{"compound": "melt-quenched amorphous ITO (Sn:In = 76:24)", "method": "r²SCAN", "remark": "a learned potential made the glass", "static k value": 16.262}
{"compound": "melt-quenched amorphous Se-Ge-As-S (8 at.% Ge, 7 at.% As and 7 at.% S, balance Se)", "method": "r²SCAN", "remark": "a learned potential made the glass", "static k value": 8.789}